Calculated properties

MoSeTe (No. 164) | rev-vdW-DF2 | near-Fermi-level density of states (DOS, window half-width ≈ 0.2 eV): 0.468 states/eV per atom